Simulation summary

HBr-treated TiO2 anatase (001) (bare before treatment, 7.0 HBr/nm² adsorbed), reaction HBr(g) → HBr(surface, split or whole), 1.28 nm² surface cell | RPBE//r2SCAN+rVV10 (remark: not checked against measurements; a rebuilt layer, which a real surface needn't reach; the starting surface has a lower form) | mean reaction energy (from zero up to this coverage) -0.60 eV | mean reaction energy (from 5.5 per nm² up to this coverage) -0.18 eV
(110) surface of rutile SnO2, bare before adsorption, with 1.6 H per square nanometre, reaction H(g) → H(surface), 1.29 nm² surface cell | r2SCAN+rVV10 (remark: not checked against measurements; electrons probably enter the slab's conduction band, so it's sensitive to the cell and method; sensitive to the slab's thickness) | mean reaction energy (from zero up to this coverage) -3.42 eV
initially bare Mo(100), after adsorbing 15.2 Br per nm², reaction Br(g) → Br(surface), 0.79 nm² cell | r2SCAN+rVV10 (remark: this method missed its lab check; a rebuilt layer, which a real surface needn't reach; r2SCAN+rVV10's magnetism here may be an artefact) | mean reaction energy (from zero up to this coverage) -3.13 eV
Ge(100)-(2×1), with one Cl on each dimer atom, after replacing 1.6 Cl per nm² by F, reaction Cl(surface) + HF(g) → F(surface) + HCl(g), 1.28 nm² cell | r2SCAN+rVV10 (remark: this method missed its lab check on metals) | mean reaction energy (from zero up to this coverage) 0.34 eV | mean reaction energy (from 0.8 per nm² up to this coverage) 0.34 eV
clean Ir(100) surface after uptake of 27.2 F atoms/nm², reaction 1/2 F2(g) → F(surface), 1.18 nm² surface cell | rev-vdW-DF2//r2SCAN+rVV10 (remark: r2SCAN+rVV10 missed its lab check; a rebuilt layer, which a real surface needn't reach) | mean reaction energy (from zero up to this coverage) -2.05 eV | mean reaction energy (from 20.4 per nm² up to this coverage) -1.60 eV
diamond(111), with one H on each top C atom, after replacing 4.6 H per nm² by Cl, reaction H(surface) + 1/2 Cl2(g) → Cl(surface) + 1/2 H2(g), 0.88 nm² surface cell | HSE06//r2SCAN+rVV10 (remark: r2SCAN+rVV10 missed its lab check on metals) | mean reaction energy (from zero up to this coverage) -0.03 eV
clean Ru(10-10) surface after uptake of 13.1 Cl atoms/nm², reaction HCl(g) → Cl(surface) + 1/2 H2(g), 0.92 nm² surface cell | r2SCAN+rVV10 (remark: this method missed its lab check; a rebuilt layer, which a real surface needn't reach; r2SCAN+rVV10's magnetism here may be an artefact) | mean reaction energy (from zero up to this coverage) -0.96 eV
clean Al(100) surface after uptake of 0.8 S atoms/nm², reaction S(g) → S(surface), 1.27 nm² surface cell | r2SCAN+rVV10 (remark: this method missed its lab check) | mean reaction energy (from zero up to this coverage) -4.85 eV